We ran LAK on r2SCAN geometries on a Ga atom (bonded to 4 O; 2.16 Å from the defect) at an O vacancy (charge +2; the missing O was bonded to 1 In, 1 Ga and 1 Zn; nearest metals Ga at 2.2 Å, In at 2.3 Å, Zn at 2.3 Å, Zn at 2.7 Å and Zn at 3.2 Å) in amorphous InGaZnO4 (cooled at 3 K/ps) (remark: such values missed their lab check; a learned potential made the glass) and found that its quadrupole coupling C_Q of ⁷¹Ga is 30.1 MHz.